With DFT (r2SCAN), we obtain for Hf2Mn3Ga (space group P63/mmc) a quadrupole coupling size (Mn) of 27.4 MHz, a highest NQR line (Mn) of 8.09 MHz, a field gradient Vzz (Ga) of -2.72 ×10²¹ V/m², a field gradient's asymmetry (Ga) of 0.22, a quadrupole coupling size (Ga) of 11.3 MHz and a highest NQR line (Ga) of 5.67 MHz.
Calculations on CsSb2F7 (space group C2/c) with DFT (r2SCAN) yield a quadrupole coupling size (Sb) of 468 MHz and a highest NQR line (Sb) of 140 MHz.
Calculations on ZrTiMn (space group No. 74) with DFT (r2SCAN) yield a quadrupole coupling size (Ti) of 3.67 MHz, a highest NQR line (Ti) of 0.768 MHz, a field gradient Vzz (Mn) of -0.53 ×10²¹ V/m², a field gradient's asymmetry (Mn) of 0.23, a quadrupole coupling size (Mn) of 4.26 MHz and a highest NQR line (Mn) of 1.27 MHz.
With DFT (r2SCAN), we obtain for CeLu3Ru3 (space group No. 160) a quadrupole coupling size (Ru) of 146 MHz and a highest NQR line (Ru) of 43.3 MHz.